Simulation summary

At the DFT-LDA level, BN (boron nitride) (P-6m2, #187) (under uniaxial strain of +1% in the [0001] direction) shows a softest optical mode frequency at q = 0 (negative if unstable) of 51.59 1/cm.
According to GGA-PBEsol, Ca3N3Ta (Cmcm, #63) has a softest optical mode frequency at q = 0 (negative if unstable) of 36.93 1/cm.
According to rVV10, ReWSe2Te2 (P3m1) has a softest optical mode frequency at q = 0 (negative if unstable) of 21.02 1/cm.
At the r2SCAN meta-GGA level, β-BaO8P2Zr shows a softest optical mode frequency at q = 0 (negative if unstable) of -60.45 1/cm, a direction-averaged optical dielectric constant of 2.924, a static refractive index n(0) averaged over directions of 1.710 and an extraordinary minus ordinary refractive index of -0.004.
At the PET-OMat-S (machine-learned potential) level, LuNi2Si2 (I4/mmm) shows a softest optical mode frequency at q = 0 (negative if unstable) of 134.3 1/cm.
At the GGA-PBEsol level, As4Ge2HgMg (I-4, #82) (+2.4% strain along the [001] axis, no transverse cell relaxation) shows a softest optical mode frequency at q = 0 (negative if unstable) of 39.65 1/cm.
At the PET-OMat-S (machine-learned potential) level, HfRu2In (P4/mmm) shows a softest optical mode frequency at q = 0 (negative if unstable) of 101.1 1/cm.
According to GGA-PBEsol, CoTa2W (Fm-3m, #225) (at the lattice parameters of Ta2WRu) has a softest optical mode frequency at q = 0 (negative if unstable) of 143.3 1/cm.
According to r2SCAN meta-GGA, AlPt6Ta (P4/mmm, #123) has a softest optical mode frequency at q = 0 (negative if unstable) of 84.94 1/cm.
At the r2SCAN meta-GGA level, C2W (R-3m, #166) shows a softest optical mode frequency at q = 0 (negative if unstable) of -215.5 1/cm.
According to HSEsol, InPPt5 (P4/mmm, #123) has a softest optical mode frequency at q = 0 (negative if unstable) of 61.17 1/cm.
According to PET-MAD-S 1.6 (machine-learned potential), AlAsBN (Pmm2, #25) (at the lattice parameters of AlBNP) (remark: doubtful: it relaxed to a cell whose proportions differ from the given one's by over 8%) has a softest optical mode frequency at q = 0 (negative if unstable) of 210.2 1/cm.
According to PET-OMAD-S (machine-learned potential), CaAsN (P21/m) has a softest optical mode frequency at q = 0 (negative if unstable) of 86.66 1/cm.
At the PET-OMAD-S (machine-learned potential) level, FRb3Te (Pm-3m, #221) (biaxially strained by +3% in the (001) plane, cell otherwise fixed) shows a softest optical mode frequency at q = 0 (negative if unstable) of 42.25 1/cm.
According to HSE06 hybrid DFT, AsGa3InN3 (P3m1, #156) has a softest optical mode frequency at q = 0 (negative if unstable) of 59.68 1/cm.
According to SevenNet-0 (machine-learned potential), AuPd3 (I4/mmm, #139) (at 4 GPa) has a softest optical mode frequency at q = 0 (negative if unstable) of 95.59 1/cm.
According to r2SCAN meta-GGA, Ni5Ag (P4/mmm) has a softest optical mode frequency at q = 0 (negative if unstable) of 85.18 1/cm.
At the PET-OMat-S (machine-learned potential) level, LuO8ScV2 (I-4, #82) shows a softest optical mode frequency at q = 0 (negative if unstable) of 131.6 1/cm.
According to PET-OMat-S+D3(BJ) (machine-learned potential), 2H β-gallium selenide (under uniaxial strain of +0.75% in the [1-100] direction) has a softest optical mode frequency at q = 0 (negative if unstable) of 18.27 1/cm.
According to r2SCAN meta-GGA, Ba2BiLaO6 (R-3, #148) has a softest optical mode frequency at q = 0 (negative if unstable) of 31.34 1/cm, a direction-averaged optical dielectric constant of 4.445, a static refractive index n(0) averaged over directions of 2.108 and an extraordinary minus ordinary refractive index of -0.034.
According to GGA-PBEsol, AlGaZn2 (C2/m, #12) (at 12 GPa) has a softest optical mode frequency at q = 0 (negative if unstable) of 89.95 1/cm.
At the GGA-PBEsol level, HgPb2Se2Te (P-3m1, #164) shows a softest optical mode frequency at q = 0 (negative if unstable) of 37.44 1/cm.
According to HSE06 hybrid DFT, CdSnTe4Zn2 (I-4, #82) (under uniaxial strain of +1.5% in the [001] direction) has a softest optical mode frequency at q = 0 (negative if unstable) of 31.30 1/cm.
According to GGA-PBEsol, Ag2Ga2Se3Te (C2, #5) has a softest optical mode frequency at q = 0 (negative if unstable) of 24.38 1/cm.